crystal; symmetry; method; result
FeH₂Br₅; P2₁/m, no. 11; HSE06; calculated bandgap 2.6 eV
Zr₃InN; Cmcm, no. 63; r²SCAN; "imaginary dielectric function ε_2 (interband only) at 3 eV 14; imaginary dielectric function ε_2 (interband only) at 5 eV 7.6"
C₆H₉NO₆; Cc, no. 9; r2SCAN+rVV10; "H–N nearest-neighbor distance 1.04 angstrom; H–O nearest-neighbor distance 1.04 angstrom; C–H nearest-neighbor distance 1.09 angstrom; C–O nearest-neighbor distance 1.22 angstrom"
Pd₂Au₈Zn; C2/m, no. 12; r²SCAN; "bare plasma frequency ω_pl 6.87 eV; rms band velocity at the Fermi level 9.77 ×10⁵ m/s; resistivity–mean free path product (ρλ) 10.5 ×10⁻¹⁶ Ω m²; min. plasma freq. 6.64 eV; largest intraband plasma frequency 7.05 eV; ρλ product along the best axis 10.0 ×10⁻¹⁶ Ω m²"
ordered Cs₀.₅K₀.₅MnCl₃; C2/c, no. 15; HSE06; calculated direct gap E_g^dir 5.61 eV
CaNiAl₆; P4/mmm, no. 123; r²SCAN; "bare conduction-electron plasma energy E_p 5.25 eV; smallest principal Drude plasma energy ħω_p 4.71 eV; first (lowest) plasmon energy 14.69 eV; solar absorptivity of the opaque material 40 %; VLT (10 nm film) 18 %; spectral extent of optical hyperbolicity 0.00 eV"
PtSO₄; Ibam, no. 72; HSE06; "calculated direct gap E_g^dir 3.17 eV; calculated energy gap including spin-orbit interaction 3.09 eV; calculated spin-orbit-corrected direct band-gap energy 3.15 eV"
Sc₄RuIr₂Sn; R3̄m, no. 166; r²SCAN; "bare plasma frequency ω_pl 3.54 eV; rms band velocity at the Fermi level 5.40 ×10⁵ m/s; resistivity–mean free path product (ρλ) 22.4 ×10⁻¹⁶ Ω m²; min. plasma freq. 3.50 eV; largest intraband plasma frequency 3.55 eV; ρλ product along the best axis 22.1 ×10⁻¹⁶ Ω m²"
CaMg2Pt; Cmcm; r²SCAN; "imaginary dielectric function ε_2 (interband only) at 0.5 eV 70; imaginary dielectric function ε_2 (interband only) at 0.75 eV 40; imaginary dielectric function ε_2 (interband only) at 1 eV 25; imaginary dielectric function ε_2 (interband only) at 1.25 eV 21; imaginary dielectric function ε_2 (interband only) at 1.5 eV 16; imaginary dielectric function ε_2 (interband only) at 2 eV 9.6"
C₂₁H₁₆FN; P1̄, no. 2; r2SCAN+rVV10 shifted to the HSE06 gap; "direct absorption edge (α = 1 μm⁻¹) 3.59 eV; calculated optical absorption onset relative to E_g 0.07 eV; direct absorption edge (α = 10 μm⁻¹) 3.65 eV; 589 nm absorption coefficient due to k-conserving transitions 0.00 per μm; η_max of an ideal 0.5 μm thick solar cell (direct transitions only) 0.9 %"
LiAuF5; P-1; r²SCAN; "lithium electric field gradient (V_zz) -0.093 ×10²¹ V/m²; EFG asymmetry parameter η at the Li site 0.33; abs(C_Q) for Li 0.090 MHz; position of the highest-frequency peak in the lithium NQR spectrum 0.046 MHz"
Pr₂ZnMnO₆; C2/m, no. 12; r2SCAN+U; "n(Pr 5d) per atom summed over filled states 1.2; mean energy of the filled praseodymium 5d states measured from the valence band edge -2.79 eV; n(Zn 3d) per atom summed over filled states 9.9; mean energy of the filled zinc 3d states measured from the valence band edge -4.49 eV; n(Mn 3d) per atom summed over filled states 4.8; mean energy of the filled manganese 3d states measured from the valence band edge -3.69 eV"
Ba₂LaGaS₅; P1̄, no. 2; r2SCAN+rVV10; "n(Ba 5p) per atom summed over filled states 6.0; mean energy of the filled barium 5p states measured from the valence band edge -11.77 eV; n(La 5d) per atom summed over filled states 1.8; n(La 4f) per atom summed over filled states 0.2; mean energy of the filled lanthanum 4f states measured from the valence band edge -0.82 eV; n(Ga 4s) per atom summed over filled states 0.9"
ScAgSn; P6̄2m, no. 189; r²SCAN; "bare plasma frequency ω_pl 1.57 eV; rms band velocity at the Fermi level 3.33 ×10⁵ m/s; resistivity–mean free path product (ρλ) 68.0 ×10⁻¹⁶ Ω m²; min. plasma freq. 1.31 eV; largest intraband plasma frequency 1.99 eV; ρλ product along the best axis 44.9 ×10⁻¹⁶ Ω m²"
Pd₃InAl₂; P4/mmm, no. 123; r²SCAN; "palladium 4d density of states at the Fermi energy per eV per palladium atom 0.16; indium 5s density of states at the Fermi energy per eV per indium atom 0.069; indium 5p density of states at the Fermi energy per eV per indium atom 0.27; aluminum 3p density of states at the Fermi energy per eV per aluminum atom 0.24"
CsTlSnS₃; P1̄, no. 2; r2SCAN+rVV10; "electron mass 10° off the a-axis 1.0 m_e; electron effective mass along a direction 18° from [011̄] 1.1 m_e; electron effective mass along a direction 8° from [11̄1̄] 2.5 m_e"